{"compound": "A15 V3Pd", "space_group": "Pm-3n", "system": "As substituting for V, 1 in 24", "method": "mBEEF", "remark": "doubtful: it includes the strain energy of another functional's geometry", "substitutional energy [eV]": -0.60}
{"compound": "CHfTi₂", "space_group": "#65", "system": "neutral missing Hf atom (V_Hf), 36-atom cell, from the pure elements", "method": "DFT-r2SCAN", "formation energy E_f [eV]": 5.08}
{"compound": "N₆Ta₃TiW₂", "space_group": "#156", "method": "PBEsol+DMFT", "largest screened d-shell local moment in the paramagnetic phase [μB]": 0.192, "instantaneous d-shell moment (maximum over sites) [μB]": 1.400}
{"compound": "LaIrSbO", "space_group": "P4/nmm", "system": "(101) surface, 7.6 Å film", "method": "DFT-r2SCAN", "surface energy [J/m²]": 0.99}
{"compound": "ScZrTi2P2", "space_group": "I4mm", "system": "(100) surface, 5.5 Å film", "method": "DFT (LDA)", "WF [eV]": 3.72}
{"compound": "As₅In₇Sb₂", "space_group": "#8", "method": "DFT-HSE06", "computed energy separation between the highest filled and lowest empty states [eV]": 0.084}
{"compound": "Cl₅K₂Ni", "space_group": "#107", "method": "optPBE-vdW", "magnetic moment per atom [μB/atom]": 0.12}
{"compound": "NiTeS2", "space_group": "R-3m", "method": "DFT-PBEsol", "lowest Γ-point phonon frequency excluding acoustic modes (imaginary reported as negative) [1/cm]": 54.62}
{"compound": "Al₄As₈GaIn₃", "space_group": "#6", "method": "MACE-MPA-0 (machine-learned potential)", "bulk modulus [GPa]": 64}
{"compound": "Nb₂Ru", "space_group": "#69", "method": "DFT-r2SCAN", "G_Hill [GPa]": 65.09, "Young's modulus (Voigt–Reuss–Hill average) [GPa]": 178.2, "VRH Poisson's ratio": 0.369, "aggregate compressional wave velocity VP [km s⁻¹]": 5.712, "vt (polycrystal) [km s⁻¹]": 2.603, "Debye temperature from elastic constants [K]": 342.9}
{"compound": "ScGa5Al2N8", "space_group": "Cm", "system": "neutral N vacancy (site 1 of 8), 32-atom cell", "method": "DD-r2SCANH", "computed energy separation between the highest filled and lowest empty states [eV]": 1.572, "net spin magnetization integrated over the cell [μB]": 1, "largest atomic spin magnetic moment [μB]": 0.167}
{"compound": "CsRb₂S₂Se₂Ta", "space_group": "#42", "method": "DFT-r2SCAN", "atomic volume [Å³/atom]": 36.3}
{"compound": "CdAl2S3Se", "space_group": "P1", "system": "Cl substituting for Se, 1 in 5", "method": "DFT-r2SCAN", "a-axis length [Å]": 5.730, "length of lattice vector b [Å]": 5.768, "lattice constant c [Å]": 6.424, "average distance from the impurity site to the 3 nearest atoms [Å]": 2.555, "lattice volume change on a per-atom basis [%]": 1.409}
{"compound": "GaIn₄Ti₅(110) surface", "space_group": "#123", "system": "6.2 Å film", "method": "DFT-r2SCAN", "computed band gap [eV]": 0.00}
{"compound": "Cu₈Pd(100) surface", "space_group": "#139", "system": "11.5 Å film", "method": "DFT-HSE06", "remark": "doubtful: it includes the strain energy of another functional's geometry", "surface energy [J/m²]": 1.51}
{"compound": "CdZn2S2Se", "space_group": "R3m", "system": "(11-20) surface, 3.9 Å film", "method": "DFT-r2SCAN", "surface energy [J/m²]": 0.30}
{"compound": "Ti3MoSi4", "space_group": "Cmc21", "system": "neutral Mo vacancy, 32-atom cell", "method": "HISS", "density of states within about 0.4 eV of the Fermi energy [states/eV per atom]": 0.335}
{"compound": "PdPt₅(110) surface", "space_group": "#123", "system": "3.9 Å film", "method": "DFT (LDA)", "remark": "doubtful", "density of states within about 0.2 eV of the Fermi energy [states/eV per atom]": 1.736}
{"compound": "TiNiSb", "space_group": "F-43m", "system": "(110) surface, 6.2 Å film", "method": "DFT-PBEsol", "computed band gap [eV]": 0.00}
{"compound": "CoNbSi₂Ta", "space_group": "#44", "method": "DFT-r2SCAN", "atomic volume [Å³/atom]": 13.9}
{"compound": "DyAgTe2", "space_group": "P-421m", "system": "(100) surface, 3.5 Å film", "method": "DFT (LDA)", "remark": "doubtful: it includes the strain energy of another functional's geometry", "surface energy [J/m²]": 0.69}
{"compound": "Zr2Ta2MoC5", "space_group": "Cm", "system": "Nb substituting for Ta (site 1 of 2), 1 in 6", "method": "DFT (LDA)", "density of states within about 0.4 eV of the Fermi energy [states/eV per atom]": 0.315}
{"compound": "Ca₃In₃Sn₂", "space_group": "#63", "method": "PET-OMat-S (machine-learned potential)", "ΔHf [eV per atom]": -0.45}
{"compound": "InSb₂Sc₅Te₄", "space_group": "#1", "method": "SevenNet-l3i5 (machine-learned potential)", "vt (polycrystal) [km s⁻¹]": 1.966, "Debye temperature from elastic constants [K]": 218.2}